DFT results

titanium disulphide (P-3m1, #164), uniaxial strain ε = +1.5% along [11-20] / DFT-LDA / theoretical bandgap: 0.0 eV; vs experiment: unstrained TiS2 (C6, P-3m1): optical gap 0.7 eV (298 K, Ti1+xS2, x near 0)
Pb2Si4CGe5 (P3m1) / r2SCAN+rVV10 / mean density of states in a window of roughly ±0.4 eV centred on E_F: 0.303 states/eV per atom
ZnCaK2F6 (P4/mmm, #123) / PET-MAD-S 1.6 (machine-learned potential) / ΔE_f: -3.3 eV atom⁻¹
W3Ge2Si4 (Cm, #8), P = 2 GPa / GGA-PBE / mean density of states in a window of roughly ±0.2 eV centred on E_F: 0.140 states/eV per atom